Within HISS, an O vacancy with added H near the interface of Al2O3 on 4H-SiC(0001) (0.8 Å into the amorphous Al2O3 from interface 1, the Si face, (0001), of 4H-SiC against Al2O3) (remark: one site in one model; the passivant doesn't stay bonded at the defect; the same calculation in HSE06 missed its lab check) is found to have a +3/+1 trap level above the valence band edge of 4H-SiC of 0.58 eV. the gas-phase abstraction Cu(P(CH3)3)(acac) + CH3 → Cu(P(CH2)(CH3)2)(acac) + CH4 (acac: acetylacetonate) was studied in r2SCAN-D4//ωB97X-D3(BJ) (remark: the same calculation in ωB97M-V missed its lab check on activation energies), where its enthalpy of the doublet transition state relative to the separated reactants at 298 K equals 31.8 kJ mol⁻¹. Within r2SCAN+rVV10, indium and yttrium co-doped zinc blende AlN, 8.33 at.% In and 8.33 at.% Y on the cation sublattice (fully relaxed, single Al$_{40}$In$_{4}$Y$_{4}$N$_{48}$ SQS) (remark: not checked against measurements) is found to have an a-axis lattice parameter of 4.487 Å. Within r2SCAN+rVV10//rev-vdW-DF2, the elementary step CHCHCHCHCH* → CHCHCCHCH* + H* at the Co/Si-terminated (110) surface of CoSi$_{2}$ (remark: the same calculation in rev-vdW-DF2 missed its lab check) is found to have a forward barrier E$_{a}$,fwd, referenced to the adsorbed reactant of 0.43 eV. The reaction SiH4(g) + H* → SiH3* + H2(g) (exchange with a surface group; the molecule's Si atom gives one of its own H atoms to the leaving group, and takes the surface's) at a surface Si atom on H-covered 4H-SiC(11-20) (1.07 nm² cell) was studied in HSE06-D3(BJ)//r2SCAN+rVV10 with a CCSD(T) cluster correction (remark: not checked against measurements; the saddle covers only part of the step), where its barrier height ΔE‡ referenced to the adsorbed reactant state equals 2.59 eV, its energy of the transition state with respect to the infinitely separated reactants equals 2.34 eV, its reverse energy barrier from the product state before desorption equals 2.19 eV and its effective barrier with desorption included (largest climb from any state to a later one along the reaction path) equals 2.59 eV. The band of the antisymmetric N-C stretch of CH3 bonded to N (mixed with the rock of CH3 bonded to N; the lower in wavenumber of 2 such; one mode per cell) at the reacting site after the step O-H* + HfCp(NMe2)3 → O-Hf(NMe2)3* + CpH on alpha-cristobalite SiO$_{2}$ (101) surface carrying 4.9 × 10¹⁴ single silanols/cm² (cell area 1.6 nm²) was studied in r2SCAN+rVV10 (remark: not checked against measurements; the product may have lower forms), where its IR intensity per cell from the dynamic dipole normal to the surface equals 12 km/mol. Within HSE06, N substituting for O near the a-HfO$_{2}$/a-InGaZn$_{4}$O$_{7}$ interface (a-InGaZn$_{4}$O$_{7}$ side, 4.0 Å from interface 2, local coordination 1 Ga + 2 Zn) (remark: one site in one model; the glass itself may hold the carrier; not converged with the cell's size; this method missed its lab check) is found to have an ε(+2/0) − E$_{VBM}$, a-InGaZn$_{4}$O$_{7}$ of 2.03 eV, a (+2/0) charge transition level below the CBM of amorphous InGaZn$_{4}$O$_{7}$ of 0.45 eV, an ε(+2/0) − E$_{VBM}$, a-HfO$_{2}$ of 2.05 eV, a (+2/0) charge transition level below the CBM of amorphous HfO$_{2}$ of 3.50 eV, an ε(0/-1) − E$_{VBM}$, a-InGaZn$_{4}$O$_{7}$ of 2.10 eV and a (0/-1) charge transition level below the CBM of amorphous InGaZn$_{4}$O$_{7}$ of 0.38 eV. Within LAK on r2SCAN geometries, an In atom (bonded to 5 O at 2.06 to 2.35 Å) in amorphous In-Ga oxide (In:Ga = 1:1) (defect-free, quenched sample 5) (remark: such values missed their lab check, which had only other elements; a learned potential made the glass) is found to have a quadrupole coupling constant C_Q of ¹¹⁵In of 137 MHz. Y$_{Ge}$ in α-quartz germanium oxide (charge 0, spin 1/2, about C1 symmetry, nucleus: O with 1 Ge at 1.70 Å and 1 Y at 2.08 Å, 2.87 Å from the atom with the most spin) was studied in r2SCAN on HSE06 geometries (remark: a lower, rearranged state exists), where its quadrupolar coupling constant χ of oxygen-17 equals -5.35 MHz and its Voronoi spin population of the atom equals 0.090 electrons. Within r2SCAN, the (11-22) surface of AlN in P63mc (wurtzite structure, 18.4 Å slab, relaxed in the 1×1 cell, a corrugated cut whose sides interlock by 0.31 Å, with Al outermost on one side and N on the other, on the side cut with Al outermost, for the N atom 1.26 Å below the outermost atom) (remark: may depend on the slab's thickness) is found to have an outward relaxation relative to the bulk-terminated position of 0.04 Å, a lateral displacement relative to the bulk-terminated position of 0.17 Å, a Bader charge of -2.40 e, a closest N-Al contact of 1.904 Å and a local magnetic moment of 0.03 Bohr magnetons. Within PBEsol + defect scattering theory, the V$_{Al}$-N$_{i}$ complex in AlCu in C2/m (Al vacancy at the 4i site, nearest neighbor Cu at 2.50 Å, β = 125°) (remark: not checked against measurements; only metastable, as the same atoms are lower as a pair) is found to have a direction-averaged residual resistivity per atomic percent in the dilute limit of 28.8 μΩ cm per at.%. Within HSE06, Pb$_{Ge}$ in cristobalite-like germanium(IV) selenide in I$\bar{4}$2d is found to have a r$_{min}$(Pb–Se), charge state q = 0 of 2.61 Å, a Pb off-site displacement, q = 0 of 0.03 Å, a r$_{min}$(Pb–Se), charge state q = -2 of 2.81 Å and a Pb off-site displacement, q = -2 of 0.59 Å. Within PBEsol, the band of the bend of SiH bonded to two Cl and Si (the higher in wavenumber of 2 such; one mode per cell) at the reacting site after the step SiHCl3(g) → SiHCl2* + Cl* (at the two atoms of one dimer (bare Si and bare Si)) on otherwise Cl-terminated Si(001)-2×1 (cell area 2.4 nm²) (remark: the product may have lower forms) is found to have a ν̃_harm of 736 1/cm. CH$_{3}$NH* → CH$_{3}$N* + H* on the Al-terminated NiAl(100) surface was studied in harmonic transition-state theory on r2SCAN+rVV10//rev-vdW-DF2 (remark: the same calculation in rev-vdW-DF2 missed its lab check on barriers), where its decadic logarithm of the forward rate coefficient in s⁻¹ at 200 °C equals 1.7, its decadic logarithm of the forward rate coefficient in s⁻¹ at 300 °C equals 3.8, its decadic logarithm of the forward rate coefficient in s⁻¹ at 400 °C equals 5.3 and its log10 of the reverse rate coefficient in s⁻¹ per surface site at 300 °C, for unit coverages of the reacting species equals 5.6. the gas-phase reaction TaF5(NMe3) → TaF5 + NMe3 was studied in a collision-limit estimate on CCSD(T)//PBE0-D3(BJ) (remark: not checked against measurements), where its log10(k∞,max/s⁻¹) at 200 °C equals 1.9. The etch reaction PbF2(s) + TMEDA(g) → PbF2(TMEDA)(g) (TMEDA = tetramethylethylenediamine) of PbF$_{2}$ (bulk) in Fm-3m was studied in rev-vdW-DF2//r2SCAN+rVV10 (remark: only r2SCAN+rVV10 has a lab check's verdict), where its ΔE$_{rxn}$ per atom removed (overall reaction) equals 0.99 eV. Au on In's site in zinc-blende InP in F-43m (charge +1, spin 3/2, about Td symmetry, nucleus: In with 4 P at 2.56 Å, 7.24 Å from the atom with the most spin, mean of 12 alike) was studied in DD-PBE0 on HSE06 geometries (remark: the ground state is unsure), where its Voronoi spin population of the atom equals 0.002 electrons. the gas-phase addition Ir(Me-amd)(CO)$_{2}$ + Si$_{2}$H$_{6}$ = Ir(Me-amd)(SiH$_{3}$)$_{2}$(CO)$_{2}$ (Me-amd: N,N'-dimethylacetamidinate) was studied in ωB97M-V//ωB97X-D3(BJ), where its Eckart tunneling coefficient of the highest-lying transition state at 100 °C equals 1, its Eckart tunneling coefficient of the highest-lying transition state at 200 °C equals 1, its Eckart tunneling coefficient of the highest-lying transition state at 300 °C equals 1 and its Eckart tunneling coefficient of the highest-lying transition state at 400 °C equals 1. Pd diffusion by exchange with a vacancy in rhodium aluminide in Pm$\bar{3}$m (Rh-site substitutional–vacancy pair, vacancy also on the Rh site) was studied in r2SCAN, where its Bader charge of Pd in the lowest-energy configuration equals -2.06 e, its μ(Pd) in the lowest-energy state equals 0 Bohr magnetons, its defect relaxation volume in the ground state equals -2.2 Å^3, its shortest Pd–Al interatomic distance in the most stable configuration equals 2.59 Å and its shortest Pd–Rh interatomic distance in the most stable configuration equals 2.95 Å. Within PBEsol, Ni$_{i}$ diffusion in boron nitride in F$\bar{4}$3m (path: the lowest for long-range travel, charge 0) (remark: not checked against measurements) is found to have a lowest principal value of the elastic dipole difference, saddle point minus orientation-averaged ground state (positive = expansive) of -14.4 eV, a middle eigenvalue of ΔP = P$_{saddle}$ − ⟨P$_{ground}$ state⟩, with ⟨ ⟩ the average over orientations (positive for lattice expansion) of -4.9 eV and a max. principal value of the migration dipole tensor, transition state minus orientational average of the ground state (> 0 for expansion) of 19.9 eV. dititanium nitride in P4$_{2}$/mnm (anti-rutile-type structure, in tension along [001], other stresses relaxed) was studied in RPBE, where its true stress at 1% tensile strain equals 3.56 GPa, its true stress at 2.5% tensile strain equals 8.49 GPa, its true stress at 5% tensile strain equals 15.5 GPa, its true stress at 7.5% tensile strain equals 21.0 GPa, its true stress at 10% tensile strain equals 25.2 GPa and its true stress at 12.5% tensile strain equals 28.6 GPa. Within scalar-relativistic r2SCAN, a neutral Ta atom interacting with a neutral Pb atom in vacuum (different orbitals for different spins, lowest state found) is found to have a net number of unpaired spins at a separation of 0.45 Å of 1, a net number of unpaired spins at a separation of 0.5 Å of 1, a net number of unpaired spins at a separation of 0.6 Å of 1, a net number of unpaired spins at a separation of 0.7 Å of 1, a net number of unpaired spins at a separation of 0.8 Å of 1 and a net number of unpaired spins at a separation of 0.9 Å of 1. the ligand-exchange equilibrium [ReO$_{3}$(OH)(H$_{2}$O)] + C$_{2}$H$_{4}$O$_{2}$ ⇌ [ReO$_{3}$(C$_{2}$H$_{4}$O$_{2}$)(OH)] + H$_{2}$O in water (ligand, in any protonation state: acetate) was studied in LC-ωPBE-D3(BJ)/SMD//B3LYP-D4 with no outer waters (remark: not checked against measurements, and ωB97M-V/SMD's mean absolute error on binding constants is 9.3 log units), where its log10 equilibrium constant (25 °C) equals -1.7. Within HSE06 on r2SCAN geometries, interstitial H at the perfect screw dislocation in gallium monoarsenide in F$\bar{4}$3m (Burgers vector 1/2⟨110⟩, line along ⟨110⟩, core structure: glide set, reconstructed with a double period, one defect per 16.0 Å of line) (remark: the same calculation in r2SCAN missed its lab check in Si) is found to have a dislocation binding energy for a Fermi level 0.17 eV above the valence band maximum, positive if attractive of 1.39 eV and a dislocation binding energy for a Fermi level 1.16 eV above the valence band maximum, positive if attractive of 1.55 eV. Within r2SCAN on HSE06 geometries, Mn$_{Ga}$ in zinc-blende gallium monophosphide (charge 0, spin 2, about C3v symmetry, nucleus: Mn with 4 P at 2.40 to 2.42 Å, part of the defect and with the most spin) (remark: not checked against measurements; rough, as it's sensitive to the k-mesh) is found to have a ⁵⁵Mn NQCC (eQV_zz/h) of 39.9 MHz. Within PBEsol on HSE06 geometries, Y$_{Zr}$ in zircon-type ZrSiO$_{4}$ (charge +1, spin 1, about C1 symmetry, nucleus: Zr with 8 O at 2.06 to 2.31 Å, 7.08 Å from the atom with the most spin) (remark: the isotropic part lacks core polarization) is found to have a ⁹¹Zr anisotropic hyperfine coupling constant b (A∥ = a + 2b) of 0.19 MHz. Within optB88-vdW//rev-vdW-DF2, the reaction WH2Cp2(g) + 5 HCHO(g) → W(s) + 5 C2H2(g) + 5 CO(g) + 6 H2(g) (remark: this method missed its lab check, putting depositions too far uphill) is found to have a ΔE$_{elec}$ of reaction of 11.84 eV, a reaction free energy at 200 °C with each gas at 1 bar of 3.56 eV, a reaction free energy at 300 °C with each gas at 1 bar of 2.12 eV and a reaction free energy at 400 °C with each gas at 1 bar of 0.65 eV. Within r2SCAN on r2SCAN+rVV10 geometries, a Si atom (bonded to 3 H and N; one of 2 alike) of intact adsorbed trisilylamine on bare monoclinic ZrO2(-111) (coverage 0.75 per nm²) (remark: at best metastable, as a reacted form is lower) is found to have a ground-state Bader charge of Si of 2.73 e, a QTAIM charge of Si in the presence of the core hole, including the hole's charge of 2.02 e, an adsorbate's uptake of Bader electrons in response to core ionisation (overstates the charge transfer) of 0.16 and a difference between the highest and lowest initial-state Si 2p3/2 shifts of like atoms of 0.18 eV. Ta$_{i}$ in zircon-type hafnium(IV) silicate was studied in r2SCAN (remark: the spin is unsure; a lower state may be missing; this charge state isn't settled), where its on-site magnetic moment of Ta in the +4 charge state, integrated over the PAW sphere equals 0.53 Bohr magnetons, its on-site magnetic moment of Ta in the +2 charge state, integrated over the PAW sphere equals 0.58 Bohr magnetons, its on-site magnetic moment of Ta in the 0 charge state, integrated over the PAW sphere equals 0.63 Bohr magnetons, its on-site magnetic moment of Ta in the -2 charge state, integrated over the PAW sphere equals 0.59 Bohr magnetons and its on-site magnetic moment of Ta in the -4 charge state, integrated over the PAW sphere equals 0.47 Bohr magnetons. An O atom (bonded to 2 Si at 1.64 to 1.68 Å with an angle of 135°; 3.0 Å from the defect's centre; 0.4 Å into the Si from the interface) at a Si vacancy (charge -1; spin moment 1 μB; 2.1 Å into the Si from the interface) in a stack of 1.5% biaxially compressed SiO$_{2}$/Si(001) was studied in r2SCAN ΔSCF on HSE06 geometries (remark: atoms' shifts narrowly missed their lab check; one small model of the interface; the mean of any spin-split line), where its O 1s BE shift vs. the same atom without the defect equals -0.74 eV. Within r2SCAN-D4/SMD//B3LYP-D4, Si–Ge bond cleavage in Si(OH)F$_{2}$-GeH$_{3}$ (a cluster model of SiGe) by HF in aqueous solution (plus 3 explicit H2O, etchant conc. 1 M, proceeding associatively) (remark: this method missed its lab check) is found to have a Gibbs energy change ΔG for forming the prereaction complex from the separated reactants at 25 °C of 16.0 kJ mol⁻¹, a first transition-state Gibbs energy referenced to infinitely separated reactants (silicon–fluorine bond formation and 2 hydrogen transfers, 25 °C) of 29.3 kJ mol⁻¹, a ΔG of the adduct intermediate with respect to the separate reactants at 25 °C of 6.8 kJ mol⁻¹, a ΔG‡ of TS2 (Si–Ge scission with 2 H transfers, 25 °C) measured from the separated reactants of 65.2 kJ mol⁻¹ and a relative Gibbs energy of the post-reaction complex (25 °C, separated reactants as zero) of -85.2 kJ mol⁻¹. Within HSEsol, the H$_{i}$-Zn$_{Al}$ complex in sapphire (aluminium oxide) (ground-state configuration in each charge state) (remark: not checked against measurements) is found to have a relaxation volume in charge state 0 of 6.9 Å^3, a rate of change of formation energy with (001) in-plane biaxial tensile strain at charge 0 of -195 meV/%, a strain sensitivity of the defect formation energy under [100] uniaxial tensile stress, signed minimum over orientations (q = 0) of -108 meV/% and a dE_f/dε for uniaxial stress ∥ [100] (ε > 0 in tension, q = 0, max. over orientations) of -45 meV/%.